First-principles data

With HSE, we obtain for an Al(i) center in alpha-GeTe (remark: this charge state isn't settled) a r_min(Al–Te), charge state q = +3 of 2.65 Å and a r_min(Al–Ge), charge state q = +1 of 2.46 Å.